Calculated properties

Q: What does a mean-field microkinetic model on optB88-vdW//rev-vdW-DF2 (worse than guessing on published processes) give for thermal ALD of nickel films on Ni(111) from Ni(CO)$_{4}$, with H$_{2}$ as the second reactant (doses: 10 Pa for 2 s then 100 Pa for 10 s, with 5 s purges) (remark: this model missed its lab check; the model has no sink for the precursor's carbon, so any that stays limits growth; unlimited, CVD-like growth from an endless supply of gas)?
A: The net Ni growth per cycle (100 °C) is 10 atoms/nm² and the net Ni growth per cycle (400 °C) is 160000 atoms/nm².

Task: estimate the rev-vdW-DF2 result for the reaction Ru(dmpd)2* + H* → Ru(dmpd)* + Hdmpd* on Ru(0001) (Hdmpd: 2,4-dimethyl-1,3-pentadiene, dmpd: 2,4-dimethylpentadienyl) (remark: this method missed its lab check; the path may rise further; the barrier may be far too high, as the path may not begin at the reactant's lowest pose; only an estimate, as no saddle converged).
Answer: activation barrier from the separately adsorbed reactants 0.59 eV

Q: What does r2SCAN give for an O atom (bonded to 1 In and 2 Ga; 3.27 Å from the defect) at an O vacancy (charge 0; the missing O was bonded to 2 Ga and 1 Zn; nearest metals Ga at 0.9 Å, Ga at 2.0 Å, Zn at 2.2 Å, Zn at 2.9 Å and Ga at 3.2 Å) in amorphous indium gallium zinc oxide with an atomic ratio of In:Ga:Zn = 2:3:1 (remark: not checked against measurements; a learned potential made the glass; includes a lasting rearrangement of the glass; with the core hole its sign may differ)?
A: The initial-state O 1s binding-energy shift (relative to its element's mean in the defect-free film) is 0.23 eV and the initial-state O 1s binding-energy shift (relative to the same atom without the defect) is 0.03 eV.

Q: What does r2SCAN+rVV10 give for an isolated In adatom on the fully condensed, siloxane-capped α-quartz SiO$_{2}$(0001) surface?
A: The distance to the nearest O atom (at the easiest hop's saddle) is 3.29 Å, the height above the clean surface's outermost atom (at the easiest hop's saddle) is 2.86 Å, the Bader charge (at the easiest hop's saddle) is 0.06 e and the magnitude of its Hirshfeld spin moment (at the easiest hop's saddle) is 0.87 μB.

Q: What does RPBE give for an unbroken C-O bond near the SiO$_{2}$-on-4H-SiC(1$\bar{1}$00) interface (0.4 Å into the amorphous SiO2 from interface 1, total charge 0, reaction: C-O + H2 → C-H + H-O) (remark: one path at one site in one model; may include a change elsewhere in the stack; not checked against measurements)?
A: The forward barrier is 2.30 eV, the reverse barrier is 3.86 eV and the reaction energy (final less initial state) is -1.56 eV.

Q: What does r2SCAN with semicore states give for a Ga atom (bonded to 4 O at 1.82 to 1.97 Å) in amorphous indium gallium zinc oxide with an atomic ratio of In:Ga:Zn = 5:1:6 (sample 6, generated by quenching, no defect introduced) (remark: such values missed their lab check; a learned potential made the glass)?
A: The quadrupole coupling C_Q of ⁷¹Ga is 27.1 MHz.

Q: What does ωB97X-D3(BJ) give for the abstraction ScBr$_{3}$(g) + SiCl$_{3}$(g) → ScBr$_{2}$(g) + SiBrCl$_{3}$(g)?
A: The reaction entropy at 298 K and 1 bar is -14.8 J/(mol K) and the zero-point contribution to the reaction enthalpy is 1.5 kJ/mol.

Q: What does ωB97M-V/SMD//B3LYP-D4 give for the aqueous oxidation of the Ge-H bond of GeH(SiH3)2-H (a cluster model of SiGe) by H2O2 with NH3 (3 further explicit waters, etchant at 1 mol/L, its parts already together, one-step oxidation) (remark: this method missed its lab check; B3LYP-D4 and ωB97M-V disagree, so the saddle may be misplaced; probably too high, as this functional overestimates saddles with a long O-O bond; ωB97M-V's barriers for Ge and SiGe are far above those from measured etch rates)?
A: The gas-phase electronic part of the Gibbs energy barrier at 25 °C is 121.8 kJ/mol, the continuum solvation part of the Gibbs energy barrier at 25 °C is -14.6 kJ/mol, the zero-point part of the Gibbs energy barrier at 25 °C is -4.0 kJ/mol, the thermal enthalpy part of the Gibbs energy barrier at 25 °C is 2.2 kJ/mol and the entropic (-TΔS) part of the Gibbs energy barrier at 25 °C is 48.6 kJ/mol.

Task: estimate the rev-vdW-DF2 result for an ordered monolayer of the carboxylic acid C13H23F3O2 (R-COOH → RCOO* + H*, R = 12,12,12-trifluorododecyl, H* on a surface anion) on bare w-ZnO(10$\bar{1}$0) (grafting density 2.39 molecules/nm², 2 per simulation cell) (remark: this kind of calculation missed its lab check; such tilts were far too large).
Answer: mean tilt of the tails from the surface normal 63.5 degrees

Task: estimate the optB86b-vdW on r2SCAN geometries result for Pd solute in cubic NiSi$_{2}$ (Fm$\bar{3}$m) (rich limits from the elemental reference phases or the onset of spontaneous vacancy formation, neglecting secondary compound phases) (remark: the same calculation in r2SCAN missed its lab check; may not be converged with the cell's size; this route is in doubt).
Answer: equilibrium activation energy of diffusion by Si vacancies, from its most stable site (Ni-rich) 1.89 eV and equilibrium activation energy of diffusion by Si vacancies, from its most stable site (Si-rich) 2.38 eV

Task: estimate the HSE06 result for an O atom (bonded to 3 Hf at 2.00 to 2.21 Å; 3.5 Å from the defect's centre; 4.4 Å into the amorphous Hf0.5Zr0.5O2 from the interface) at interstitial H (charge -1; 3.0 Å into the amorphous Hf0.5Zr0.5O2 from the interface) in a stack of non-crystalline Hf$_{0.5}$Zr$_{0.5}$O$_{2}$ layer over a non-crystalline SiO$_{2}$ underlayer (remark: one small model of the interface).
Answer: intrinsic-atomic-orbital (IAO) charge of O (ground state) -0.74 e

Task: estimate the r2SCAN+rVV10 result for the reaction Ga(NH2)* + 2 F* → Ga vacancy + GaF2(NH2)(g) at a top Ga atom (originally bonded to 3 F and 2 O) on F-terminated β-Ga$_{2}$O$_{3}$(010) (11.6 F/nm²) (periodic surface cell, 1.37 nm² in area) (remark: not checked against measurements; the surface is metastable, as it has a lower form).
Answer: desorption energy of the etch product 5.67 eV

Q: What does ωB97M-V/SMD//B3LYP-D4 give for the aqueous cleavage of the Si-N bond of Si(SiH3)3-NHSiH3 (a cluster model of silicon-rich nitride) by F⁻ (3 extra explicit H2O, [etchant] = 1 M, associative pathway) (remark: this method missed its lab check; the vibrations don't confirm a saddle; ωB97M-V's Si-N barriers are far below those from measured etch rates)?
A: The Gibbs energy barrier at 25 °C (largest rise from the reactants or any minimum reached first) is 74.0 kJ/mol, the log10 of the Eyring rate per bond in s⁻¹ (25 °C, 1 mol/L of etchant) is -0.2 and the log10 of the second-order Eyring rate constant per bond in L mol⁻¹ s⁻¹ (25 °C, dilute limit) is -0.2.

Q: What does r2SCAN give for an O atom (bonded to 1 In and 3 Ga; to 1 In and 2 Ga without the defect; 3.43 Å from the defect) at an O vacancy holding one H (charge -1; as H on metal; the missing O was bonded to 1 In, 1 Ga and 1 Zn; nearest metals Ga at 1.7 Å, Zn at 1.7 Å, In at 2.4 Å, Ga at 2.6 Å and In at 2.9 Å) in glassy InGaZnO$_{4}$ (remark: such values missed their lab check; a learned potential made the glass; it may ionize in a larger cell; metals trap two of the electrons, and in HSE06 such forms are almost never as stable as charge +1; the sign means little, as η is near 1)?
A: The quadrupole coupling C_Q of ¹⁷O is 2.81 MHz and the field-gradient asymmetry η is 0.96.

Q: What does HSE06//r2SCAN+rVV10 give for the removal of one surface atom as CH4(g) on initially bare 4H-SiC(11$\bar{2}$0) after adsorption of 14.9 H per nm² (periodic surface cell, 1.07 nm² in area) (remark: not checked against measurements; an upper bound)?
A: The removal energy (at the easiest site found, with any ligands taken from the surface) is 4.80 eV.

Q: What does LDA give for a bilayer of SnSSe (S-Sn-Se from the bottom) on GaSe midway between AbbA BaC and AbbA CbA stacking (stacking sequence read from the bottom up, capital letters denote anions, lattice-matched by strain) (remark: not checked against measurements)?
A: The energy relative to AbbA BaC stacking is 15.03 meV per unit cell, the interlayer spacing between the facing atomic planes is 3.046 Å and the electrostatic potential step (vacuum above minus below) is 154.8 mV.

Task: estimate the PBEsol + non-self-consistent spin-orbit coupling on rescaled r2SCAN geometries result for an isolated 1.09 nm thick (001) slab of orthorhombic HfSi$_{2}$ (Cmcm) (at 300 K, for charge transport in the [1$\bar{1}$0] direction in a slab of 6 atomic planes) (remark: not checked against measurements).
Answer: ballistic conductance per width (Fermi level shifted by -0.2 eV) 5.01 G₀/nm, ballistic conductance per width (Fermi level shifted by -0.1 eV) 4.43 G₀/nm, ballistic conductance per width (Fermi level shifted by +0.1 eV) 3.96 G₀/nm and ballistic conductance per width (Fermi level shifted by +0.2 eV) 3.40 G₀/nm

Q: What does r2SCAN+rVV10//rev-vdW-DF2 give for the reaction MoO2Br2* → MoOBr2* + O* on Si-terminated Mo3Si(110) precovered with 17.7 Mo per nm² (1.35 nm² cell) (remark: the same calculation in rev-vdW-DF2 missed its lab check on clean surfaces' barriers; the barrier may be too high, as the path starts above the reactants' lowest state; the clean surface's value is doubtful)?
A: The energy of the transition state less that on the clean surface, both relative to the gas is -5.02 eV.

Q: What does RPBE + harmonic transition-state theory on rescaled rev-vdW-DF2 geometries and vibrations give for outward diffusion of S at the Si/Ti-terminated TiSi(210) surface (axes b < c < a, 1.0 S atoms/nm², from its most stable site up to 2.15 Å deep to that on the surface) (remark: not checked against measurements; metastable, as a structure with a displaced host atom lies over 1 eV lower; the saddle leads to a state with a displaced host atom)?
A: The log10 of the rate constant in s⁻¹ (200 °C) is 10.5, the log10 of the rate constant in s⁻¹ (300 °C) is 11.0 and the log10 of the rate constant in s⁻¹ (400 °C) is 11.3.

Q: What does r2SCAN+rVV10//rev-vdW-DF2 give for CHC(O)CCHO on the (100) surface of iridium (remark: the same calculation in rev-vdW-DF2 missed its lab check)?
A: The formation energy (against CH4(g), H2O(g) and H2(g)) is 4.34 eV.

Q: What does ωB97M-V/C-PCM//B3LYP-D4 give for the aqueous cleavage of the Si-Si bond of SiH(OSiH3)(SiH3)-SiH3 (a cluster model of silicon's native oxide) by NH2O⁻ (3 further explicit waters, etchant at 1 mol/L, associative path) (remark: this method missed its lab check)?
A: The Gibbs energy barrier at 25 °C (largest rise from the reactants or any minimum reached first) is 48.2 kJ/mol and the log10 of the Eyring rate per bond in s⁻¹ (25 °C, 1 mol/L of etchant) is 4.4.

Q: What does HSE06-D3(BJ)//r2SCAN+rVV10 give for the etch step (*Si)3SiI + I2(g) → (*Si)2SiI2 + *SiI (I2 breaking the Si-Si back bond) on (111) surface of silicon with every outermost atom terminated by a single hydrogen atom (simulation box with 1.15 nm² in-plane area) (remark: not checked against measurements)?
A: The adsorption energy before reaction (negative if bound) is -0.49 eV.

Task: estimate the HSE06 result for substitutional Bi on the Y site in bixbyite Y$_{2}$O$_{3}$ (6-fold O-coordinated Y site, mean distance 2.28 Å, total magnetic moment 1 μB for q = -1 and 0 μB for q = -2, metastable configuration for q = -2) (remark: one charge is never the lowest (negative U)).
Answer: transition level above valence band (-1/-2) 4.60 eV and transition level below conduction band (-1/-2) 1.05 eV

Task: estimate the r2SCAN molecular dynamics result for one impact of a neutral 25 eV Xe atom on GaN(0001) at an Cl coverage of 3/4 relative to the outermost Ga atoms (normal-incidence trajectory, lateral offset 1.42 Å from Cl (1.8 Å above top) and 0.16 Å from Ga (0.1 Å below top), T = 0 K, evaluated when the force on the projectile is greatest) (remark: one trajectory, not a mean).
Answer: force on the projectile 14.9 eV/Å, distance from the projectile to the nearest Ga atom 2.06 Å, depth of the projectile (below the host's highest atom, negative above it) -1.49 Å and kinetic energy of the projectile 4.36 eV

Task: estimate the HSE06 on r2SCAN geometries result for an O atom (bonded to 2 In and 1 Zn; 2.67 Å from the defect) at an O vacancy holding one H (charge +1; as H on metal; the missing O was bonded to 3 In; nearest metals In at 2.1 Å, In at 2.2 Å, In at 2.6 Å, Ga at 2.7 Å and Ga at 3.2 Å) in amorphous indium gallium zinc oxide with an atomic ratio of In:Ga:Zn = 2:1:3 (remark: such values missed their lab check; a learned potential made the glass).
Answer: quadrupole coupling C_Q of ¹⁷O 5.36 MHz

Task: estimate the PBEsol on r2SCAN geometries result for vacancy-assisted Sc migration in cubic NiAl (Pm$\bar{3}$m) (on the Al sublattice, in a pair with one Al vacancy) (remark: not checked against measurements; an upper bound; activation energies built on it missed their lab check).
Answer: migration barrier (in all three dimensions) 2.12 eV and top of the highest hop in which the guest moves (above the lowest guest-vacancy pair) 1.25 eV

Q: What does PBEsol give for one niobium atom adsorbed on a 1T-phase ZrS$_{2}$ monolayer (remark: the same calculation in r2SCAN+rVV10 missed its lab check on barriers)?
A: The hopping diffusion barrier in the easiest direction is 1.361 eV.

Q: What does rev-vdW-DF2 give for Nb in place of one Mo atom 3.0 Å below the Mo(100) surface (remark: this method missed its lab check on pure metals)?
A: The substitution energy (Nb taken from solid Nb, Mo returned to solid Mo) is -0.38 eV and the segregation energy (from the like site 4.6 Å deep, negative if this site is favored) is -0.17 eV.

Task: estimate the HSE06 on r2SCAN geometries result for an In atom (neighbours O at 2.12, 2.13, 2.15, 2.15, 2.31 and 2.33 Å; nearest metal Ga at 3.11 Å; 4.89 Å from the defect) at an O vacancy (charge +1; the missing O was bonded to 1 In and 2 Ga; nearest metals Ga at 1.6 Å, In at 1.8 Å, Ga at 2.6 Å, Ga at 3.3 Å and In at 3.4 Å) in amorphous In-Ga oxide (In:Ga = 1:2) (remark: a learned potential made the glass; this form is never the stable one in HSE06).
Answer: net s spin on the atom (in its PAW sphere) 0.001 electrons, net p spin on the atom (in its PAW sphere) 0.001 electrons and net d spin on the atom (in its PAW sphere) 0.001 electrons

Q: What does HSE06 ΔSCF on r2SCAN+rVV10 geometries give for a surface O atom (bonded to 3 Zr, and to Hf of the adsorbate; 0.5 Å below the adsorbate-free surface's top heavy atom) beside the adsorbed product of the step Hf(NMe2)3* → Hf(NMe2)2* + NMe2* (earlier: Hf(NMe2)4 dissociates at its bond to NMe2) on bare monoclinic ZrO2(-111) (coverage 0.75 per nm²) (remark: its lab check passed, but had no case like this; the product may have lower forms)?
A: The core-level O 1s binding energy (from the vacuum level of the adsorbate-free surface, calibrated to one measured line) is 536.07 eV and the core-level O 1s binding-energy shift (relative to the substrate's own line) is 0.89 eV.

Q: What does LC-ωPBE-D3(BJ)/SMD//B3LYP-D4 give for the aqueous reaction H2O + Ga(OH)2(NHGaF2(H2O))(H2O) → Ga(OH)2(NH2)(H2O) + GaF2(OH)(H2O) (undissociated molecules at 1 mol/L in pure water, no explicit solvent) (remark: checked against only a few measurements)?
A: The Gibbs energy of reaction at 25 °C is 0.4 kJ/mol.

Q: What does DD-r2SCAN give for a missing Ti atom in anatase TiO$_{2}$ (I4$_{1}$/amd) (total magnetization (μB): 1 for q = -1, 0 for q = -2, metastable minimum for q = -2) (remark: one charge is never the lowest (negative U))?
A: The transition level above valence band (-1/-2) is 2.46 eV and the transition level below conduction band (-1/-2) is 1.51 eV.